{"compound": "BCaPt₃", "space_group": "P4mm", "method": "DFT-r2SCAN", "density of states N(E) averaged over approximately EF ± 0.2 eV [states/eV per atom]": 0.319}
{"compound": "As₂La₄TaTe", "space_group": "P2/m", "method": "r²SCAN+SOC", "density of states N(E) averaged over approximately EF ± 0.2 eV [states/eV per atom]": 0.925}
{"compound": "HfTe", "space_group": "P4/nmm", "system": "+3.6% biaxial strain in the (001) plane, other dimensions held", "method": "optPBE-vdW", "density of states N(E) averaged over approximately EF ± 0.2 eV [states/eV per atom]": 0.739, "E_strained − E_unstrained [meV atom⁻¹]": 40.87, "mean in-plane stress (negative in compression) [GPa]": 6.567}
{"compound": "TiTa4Mn5", "space_group": "P4/mmm", "method": "DFT-PBEsol", "density of states N(E) averaged over approximately EF ± 0.2 eV [states/eV per atom]": 0.609, "isotropic shear modulus μ (Hill approximation) [GPa]": 106.0, "E_VRH [GPa]": 277.7, "C11 [GPa]": 464.9, "C12 [GPa]": 133.9, "C13 [GPa]": 133.7}
{"compound": "CuLuP₂", "space_group": "P4/nmm", "method": "DFT-r2SCAN", "density of states N(E) averaged over approximately EF ± 0.2 eV [states/eV per atom]": 0.217}
{"compound": "MgO₂Sc₆Zn", "space_group": "Fm3̄m", "system": "+1.6% biaxial strain in the (110) plane, other dimensions held", "method": "DFT-PBEsol", "density of states N(E) averaged over approximately EF ± 0.2 eV [states/eV per atom]": 0.494, "E_strained − E_unstrained [meV atom⁻¹]": 6.437, "mean in-plane stress (negative in compression) [GPa]": 3.686}
{"compound": "IrLi₂Mg", "space_group": "I4/mmm", "method": "DFT (LDA)", "remark": "doubtful", "density of states N(E) averaged over approximately EF ± 0.2 eV [states/eV per atom]": 0.476, "mean carrier speed at the Fermi energy [10⁵ m/s]": 4.458}
{"compound": "Re₄SiV₃", "space_group": "Pmmm", "method": "DFT (LDA)", "density of states N(E) averaged over approximately EF ± 0.2 eV [states/eV per atom]": 0.549}
{"compound": "C₂HfN₂Ti₃", "space_group": "R3̄m", "method": "DFT-PBEsol", "density of states N(E) averaged over approximately EF ± 0.2 eV [states/eV per atom]": 0.324, "isotropic shear modulus μ (Hill approximation) [GPa]": 196.8, "E_VRH [GPa]": 476.1, "C11 [GPa]": 529.5, "C12 [GPa]": 141.1, "C13 [GPa]": 151.7}
{"compound": "CoNi4Cu3", "space_group": "Cmmm", "method": "r²SCAN+rVV10", "density of states N(E) averaged over approximately EF ± 0.2 eV [states/eV per atom]": 0.734, "electron spin polarization in an energy window around EF [%]": -63.39, "maximum site-projected spin moment [μ_B]": 2.141}
{"compound": "CuV₂", "space_group": "Fmmm", "system": "+1.6% biaxial strain in the (001) plane", "method": "DFT-PBEsol", "density of states N(E) averaged over approximately EF ± 0.2 eV [states/eV per atom]": 0.854, "mean carrier speed at the Fermi energy [10⁵ m/s]": 3.260, "E_strained − E_unstrained [meV atom⁻¹]": 5.050, "mean in-plane stress (negative in compression) [GPa]": 3.914}
{"compound": "Al₂BaNbO₆", "space_group": "I4̄2m", "method": "BLYP", "density of states N(E) averaged over approximately EF ± 0.2 eV [states/eV per atom]": 0.591}
{"compound": "AlPt₆Y₂", "space_group": "C2/m", "system": "+1.5% biaxial strain in the (001) plane", "method": "DFT-PBEsol", "density of states N(E) averaged over approximately EF ± 0.2 eV [states/eV per atom]": 0.428, "E_strained − E_unstrained [meV atom⁻¹]": 6.834, "mean in-plane stress (negative in compression) [GPa]": 4.000}
{"compound": "CsCl-type PuSe", "method": "WC", "density of states N(E) averaged over approximately EF ± 0.2 eV [states/eV per atom]": 1.743, "mean carrier speed at the Fermi energy [10⁵ m/s]": 1.016, "electron spin polarization in an energy window around EF [%]": 91.95, "maximum site-projected spin moment [μ_B]": 5.332}
{"compound": "Ta3Nb2Rh", "space_group": "P4/mmm", "method": "DFT-r2SCAN", "density of states N(E) averaged over approximately EF ± 0.2 eV [states/eV per atom]": 0.779}
{"compound": "N₃Ti₂Y", "space_group": "I4/mmm", "system": "+2% biaxial strain in the (001) plane", "method": "DFT (LDA)", "remark": "doubtful: the average over energy may be far from the value at the Fermi level itself, and can even change the other way", "density of states N(E) averaged over approximately EF ± 0.2 eV [states/eV per atom]": 0.425}
{"compound": "CoCu₂Ni₂", "space_group": "P3̄m1", "method": "DFT-r2SCAN", "density of states N(E) averaged over approximately EF ± 0.2 eV [states/eV per atom]": 0.789, "electron spin polarization in an energy window around EF [%]": -62.93, "maximum site-projected spin moment [μ_B]": 1.953}
{"compound": "Ni₃Ta₂", "space_group": "P4/nmm", "system": "+1% biaxial strain in the (001) plane, other dimensions held", "method": "DFT-r2SCAN", "density of states N(E) averaged over approximately EF ± 0.2 eV [states/eV per atom]": 0.445, "E_strained − E_unstrained [meV atom⁻¹]": 4.059, "mean in-plane stress (negative in compression) [GPa]": 4.941}
{"compound": "HgIn₃Ir₄", "space_group": "P4/mmm", "method": "DFT-r2SCAN", "density of states N(E) averaged over approximately EF ± 0.2 eV [states/eV per atom]": 0.244}
{"compound": "CoCu₄W", "space_group": "F4̄3m", "method": "rMS-RPBEl", "density of states N(E) averaged over approximately EF ± 0.2 eV [states/eV per atom]": 0.367, "electron spin polarization in an energy window around EF [%]": 12.17, "maximum site-projected spin moment [μ_B]": 1.473}
{"compound": "CoPd₅Pt", "space_group": "R3m", "method": "DFT-PBEsol", "density of states N(E) averaged over approximately EF ± 0.2 eV [states/eV per atom]": 1.452, "electron spin polarization in an energy window around EF [%]": -22.10, "maximum site-projected spin moment [μ_B]": 2.051}
{"compound": "CoCu₄Nb", "space_group": "F4̄3m", "method": "DFT (LDA)", "remark": "doubtful: the average over energy may be far from the value at the Fermi level itself, and can even change the other way", "density of states N(E) averaged over approximately EF ± 0.2 eV [states/eV per atom]": 0.404}
{"compound": "Co2NiSi2", "space_group": "R3m", "method": "DFT-PBEsol", "density of states N(E) averaged over approximately EF ± 0.2 eV [states/eV per atom]": 0.479}
{"compound": "Ni₄SbZr", "space_group": "F4̄3m", "method": "SOGGA", "density of states N(E) averaged over approximately EF ± 0.2 eV [states/eV per atom]": 0.634, "electron spin polarization in an energy window around EF [%]": -32.68, "maximum site-projected spin moment [μ_B]": 0.246}